Simulation summary

* Ti3CrN4 (titanium chromium nitride) (space group R-3m): HSEsol largest spin moment on one atom 2.392 μB
* CoHfF6 (space group R-3): DFT-r2SCAN largest spin moment on one atom 2.714 μB